Compound & Symmetry & Method & Result & expt. \\
\hline
BaMgGe & P4/nmm & r2SCAN & volumetric mass density 4.51 g/cm^3; E$_{coh}$ per atom 3.19 eV per atom; N(E$_F$) 0.076 per eV per atom & density 4.54 g/cm³ (anti-PbFCl type, directly measured density) \\
Bi$_3$Ge$_6$WO$_{18}$ & P1 & r2SCAN & volumetric mass density 5.85 g/cm^3; ΔE vs. competing phases 148 meV atom⁻¹; E$_{coh}$ per atom 4.80 eV per atom & - \\